Calculated properties

| crystal | space group | system | theory | enthalpy of formation [eV atom⁻¹] |
|---|---|---|---|---|
| BaLaFe2O6 | Fm-3m | - | DFT-LDA | -2.54 |
| InGaS2 | R3m, No. 160 | ultrathin sheet, 1L | PBE+D3(BJ) | -0.59 |